{"formula": "adsorbate-free Re(0001) surface", "case": "ordered monolayer of the thiol C12H26S (R-SH → RS* + ½ H2, R = dodecyl)", "xc": "rev-vdW-DF2", "remark": "this kind of calculation missed its lab check", "surface coverage that minimizes the energy per molecule (out of 3.81, 4.36 and 5.08) [molecules/nm²]": 3.81}
{"formula": "bare WC(0001), ending in W", "case": "ordered monolayer of the carboxylic acid C13H26O2 (R-COOH → RCOO* + ½ H2, R = dodecyl)", "xc": "r2SCAN+rVV10 on rev-vdW-DF2 geometries", "remark": "this kind of calculation missed its lab check; at one density or more, a carboxylate has bent over, and binds through its carbon too", "surface coverage that minimizes the energy per molecule (out of 3.9, 4.55 and 5.47) [molecules/nm²]": 5.47}
{"formula": "bare RuAl(110) surface", "case": "ordered monolayer of the phosphonic acid C6H6F9O3P (R-PO(OH)2 → RPO3H* + ½ H2, R = 1H,1H,2H,2H-perfluorohexyl)", "xc": "rev-vdW-DF2", "remark": "this kind of calculation missed its lab check; r2SCAN+rVV10's magnetism here may be an artefact", "surface coverage that minimizes the energy per molecule (out of 2.28, 2.66 and 3.19) [molecules/nm²]": 3.19}
{"formula": "adsorbate-free Rh(111) surface", "case": "ordered monolayer of the carboxylic acid C12H24O3 (R-COOH → RCOO* + ½ H2, R = 11-hydroxyundecyl)", "xc": "optB88-vdW on rev-vdW-DF2 geometries", "remark": "this kind of calculation missed its lab check", "surface coverage that minimizes the energy per molecule (out of 4.02, 4.6 and 5.36) [molecules/nm²]": 4.02}